Calculated properties

Within RPBE on rescaled rev-vdW-DF2 geometries, substitutional H at a site 0.3 Å below the Ru(10-11) surface (H sitting off-center within the vacancy, E_f of the vacancy included) (remark: the same calculation in rev-vdW-DF2 missed its lab check on pure metals; metastable, as the impurity lies lower away from the site) is found to have an E_f(H_Ru) with μ_H = ½ E(H2, g) and μ_Ru from bulk Ru of 0.85 eV and a segregation energy E_seg with respect to the same type of site at a depth of 4.4 Å (negative if this site is favoured) of -1.64 eV.
H in place of one Mo atom 1.2 Å below the Si-terminated hexagonal MoSi2(10-11) surface (H sits at the side of the vacancy, whose formation is included) was studied in r2SCAN+rVV10 on rescaled rev-vdW-DF2 geometries (remark: the same calculation in rev-vdW-DF2 missed its lab check on pure metals; metastable, as the impurity lies lower away from the site), where its E_f(H_Mo) with μ_H = ½ E(H2, g) and μ_Mo from bulk Mo equals 2.38 eV and its segregation energy E_seg with respect to the same type of site at a depth of 4.6 Å (negative if this site is favoured) equals -1.34 eV.
one magnesium atom incorporated substitutionally on the silicon sublattice of TiSi2 (C54 phase) 4.6 Å below the Si/Ti-terminated (131) surface (unit cell with a < b < c) was studied in BEEF-vdW on rescaled rev-vdW-DF2 geometries (remark: the same calculation in rev-vdW-DF2 missed its lab check on pure metals), where its substitution energy E_sub (Mg on the Si site, elemental solid reference states) equals 1.59 eV.